{"formula": "monoclinic BiTiBO5", "sg": "C2/c, No. 15", "xc": "DFT-r2SCAN", "closest B–O contact distance [Å]": 1.50, "closest Ti–O contact distance [Å]": 1.84, "closest Bi–O contact distance [Å]": 2.27}
{"formula": "hexagonal AuHf3N2", "sg": "P6_3/mmc, No. 194", "xc": "DFT-r2SCAN", "closest Hf–N contact distance [Å]": 2.24, "closest Au–Hf contact distance [Å]": 2.89}
{"formula": "rhombohedral Ba3Te", "sg": "R-3m, No. 166", "xc": "r2SCAN+rVV10", "closest Ba–Te contact distance [Å]": 3.46, "Ba–Ba nearest-neighbor distance [Å]": 4.73}
{"formula": "rhombohedral Li2BaAl2Ge2", "sg": "R-3m, No. 166", "xc": "DFT-r2SCAN", "closest Al–Ge contact distance [Å]": 2.64, "closest Li–Ge contact distance [Å]": 2.67, "closest Ba–Ge contact distance [Å]": 3.37}
{"formula": "tetragonal Rb2MgCl4", "sg": "I4/mmm, No. 139", "xc": "r2SCAN+rVV10", "closest Mg–Cl contact distance [Å]": 2.47, "closest Rb–Cl contact distance [Å]": 3.24}
{"formula": "monoclinic ErAuO3", "sg": "P2_1/m, No. 11", "xc": "DFT-r2SCAN", "closest Au–O contact distance [Å]": 1.99, "closest Er–O contact distance [Å]": 2.29}
{"formula": "MoMnP2", "sg": "P63/mmc", "xc": "DFT-r2SCAN", "closest Mn–P contact distance [Å]": 2.38, "closest Mo–P contact distance [Å]": 2.46}
{"formula": "orthorhombic ordered Ta0.5Nb1.5Ni", "sg": "Fmm2, No. 42", "xc": "DFT-r2SCAN", "Ni–Ni nearest-neighbor distance [Å]": 2.43, "closest Nb–Ni contact distance [Å]": 2.62, "closest Ta–Ni contact distance [Å]": 2.62}
{"formula": "LiAc2PuS5", "sg": "Cmc21", "xc": "DFT-r2SCAN", "closest Li–S contact distance [Å]": 2.37, "closest Pu–S contact distance [Å]": 2.69, "closest Ac–S contact distance [Å]": 3.00}
{"formula": "monoclinic CrHfSe4", "sg": "C2/m, No. 12", "xc": "r2SCAN+rVV10", "closest Cr–Se contact distance [Å]": 2.53, "closest Hf–Se contact distance [Å]": 2.63}
{"formula": "monoclinic InTaI6", "sg": "C2/m, No. 12", "xc": "r2SCAN+rVV10", "closest Ta–I contact distance [Å]": 2.75, "closest In–I contact distance [Å]": 3.14}
{"formula": "orthorhombic Rb2LiCrO4", "sg": "Fddd, No. 70", "xc": "r2SCAN+U", "closest Cr–O contact distance [Å]": 1.70, "closest Li–O contact distance [Å]": 1.89, "closest Rb–O contact distance [Å]": 3.06}
{"formula": "Zr6InSn", "sg": "P-6m2", "xc": "DFT-r2SCAN", "Zr–Zr nearest-neighbor distance [Å]": 3.11, "closest Zr–In contact distance [Å]": 3.16, "closest Zr–Sn contact distance [Å]": 3.16}
{"formula": "tetragonal BaPdN", "sg": "P4_2/mmc, No. 131", "xc": "DFT-r2SCAN", "closest Pd–N contact distance [Å]": 1.96, "closest Ba–N contact distance [Å]": 2.84}
{"formula": "tetragonal BaIr2Si2", "sg": "I4/mmm, No. 139", "xc": "DFT-r2SCAN", "closest Ir–Si contact distance [Å]": 2.37, "closest Ba–Si contact distance [Å]": 3.45}
{"formula": "trigonal Ba3Lu2TcO9", "sg": "P-3m1, No. 164", "xc": "DFT-r2SCAN", "closest Tc–O contact distance [Å]": 1.92, "closest Lu–O contact distance [Å]": 2.11, "closest Ba–O contact distance [Å]": 2.89}